Computed values

According to binary-encounter-Bethe (BEB) theory on Hartree-Fock orbitals with an ωB97M-V threshold, gaseous W(NMe2) (name: (dimethylamido)tungsten) (remark: not checked against measurements; Hartree-Fock's electronic state may differ from DFT's) has an electron-impact ionization rate coefficient (Maxwellian electrons, kT = 2 eV) of 1.6e-15 m³/s, an electron-impact ionization rate coefficient (Maxwellian electrons, kT = 3 eV) of 7.5e-15 m³/s, an electron-impact ionization rate coefficient (Maxwellian electrons, kT = 5 eV) of 3.2e-14 m³/s and an electron-impact ionization rate coefficient (Maxwellian electrons, kT = 10 eV) of 1.2e-13 m³/s.
At the optB88-vdW//rev-vdW-DF2 level, TiF4* + AlCl3* -> AlCl3F* + TiF3* on Al-terminated Al3Ti (110) (remark: the same calculation in rev-vdW-DF2 missed its lab check) shows an activation barrier from the separately adsorbed reactants of 0.97 eV.
At the optB88-vdW//r2SCAN+rVV10 level, the reaction [C6H5N]H* + Hf(MeCp)2Me(OMe) → [C6H5N]Hf(MeCp)2(OMe)* + CH4 (Hf(MeCp)2Me(OMe) = methoxo(methyl)bis(methylcyclopentadienyl)hafnium) at a full inhibitor layer of aniline (bound by aniline → C6H6N* + ½ H2; 2.0 per nm²) on clean W(110) (slab cell with a surface area of 1.48 nm²) (remark: not checked against measurements; a spectator ligand has slipped on or left its metal) shows a transition-state energy (relative to the separated reactants) of 0.22 eV and an activation barrier (from the adsorbed state) of 1.41 eV.
At the r2SCAN-D4//ωB97X-D3(BJ) level, the gas-phase dissociative ionization e⁻ + Si(NEt2)(OMe)2 → Si(OMe)2 + NEt2⁺ (rearranged) + 2 e⁻ (remark: not checked against measurements) shows a thermochemical threshold energy at 0 K of 7.21 eV.
At the B3LYP-D4/C-PCM level, Si–C scission (cluster: Si(OH)2F-CH3, model for: low-k SiCOH, etchant: aq. F⁻) (3 additional explicit H₂O, etchant at 1 mol L⁻¹, associative reaction path) (remark: this method missed its lab check) shows a Gibbs energy rise at 25 °C (between the two points that set ωB97M-V's barrier) of 192.5 kJ/mol.
According to LDA, a (110) superlattice of perovskite SrTiO3 and BaZrO3 (2 and 2 cation planes in turn, stress-free, space group P2, pseudocubic axes a ≤ b, single domain at 0 K and fixed strain) (remark: the same calculation in r2SCAN+rVV10 missed its lab check; the cell is polar, so this may be a frozen ferroelectric's response; omits the quantum motion that keeps real SrTiO3 non-polar) has a mean static permittivity of 69.7, a static permittivity normal to the layers of 56.8, a static permittivity along a of 85.5, a static permittivity along b of 89.6 and a static permittivity along c of 33.9.
According to RPBE//rev-vdW-DF2, the dissociation of adsorbed CH3CH2NHCH3 into adsorbed CH3CHNHCH3 and H on Ir(111) has an activation barrier from the adsorbed reactant of 0.81 eV and an energy of the transition state relative to the gas-phase reactant of 0.44 eV.
At the r2SCAN+rVV10//rev-vdW-DF2 level, Si-terminated CoSi2(111) with an adlayer of F atoms (lateral cell area: 1.12 nm²) (remark: not checked against measurements; the surface itself rearranges; may be far too high, as forms that rebuild the surface were set aside) shows a mean formation energy per adsorbate (16.1 per nm², against F2(g)) of -3.93 eV and a mean formation energy per adsorbate (17.0 per nm², against F2(g)) of -3.90 eV.
At the PBE0-D3(BJ)//ωB97X-D3(BJ) level, the gas-phase ion-pair formation e⁻ + ZnMe(iBu) → ZnMe⁻ + iBu⁺ (rearranged) + e⁻ (remark: not checked against measurements) shows a thermochemical threshold energy at 0 K of 8.54 eV.
At the RPBE level, HF adsorbed on Ru(0001), with a quarter layer of O in hcp hollows (2×2) (coverage 0.99 per nm², intact) (remark: not checked against measurements) shows an adsorption energy (negative if bound) of -0.16 eV.
According to rev-vdW-DF2, the surface dissociation step CH3NHCH2CH2N(CH3)CH3* + * → CH3N(CH3)CH2CH2NCH3* + H* on Ni/Si-terminated NiSi(111) (remark: this method missed its lab check) has an activation barrier from the adsorbed reactant of 0.68 eV and an energy of the transition state relative to the gas-phase reactant of -1.19 eV.
According to PBEsol, Cl replacing Rh in cubic RhAl (rhodium aluminide) (space group Pm-3m) (remark: not checked against measurements) has a formation energy relative to that of Cl's most stable site (extreme Rh-rich limit, where a native defect costs no energy) of 1.98 eV, a formation energy relative to that of Cl's most stable site (extreme Al-rich limit, where a native defect costs no energy) of 0.00 eV and a formation energy relative to that of Cl's most stable site (chemical potentials midway between their two extremes) of 0.14 eV.